HSE06 hybrid DFT predicts that TaRu5Si4 (P4/mmm) ((110)-plane biaxial strain: -1.5%) has a calculated energy band gap of 0.00 eV.
HSE06 hybrid DFT gives strontium oxide (P63/mmc) a calculated energy band gap of 4.49 eV. In the lab, SrO (Fm-3m) shows a band gap of 5.8 eV.
r2SCAN+SOC gives VGeAs (I4mm) a calculated energy band gap of 0.00 eV.
HSE12 predicts that Sc6Sn2O (Fm-3m) has a calculated energy band gap of 0.00 eV.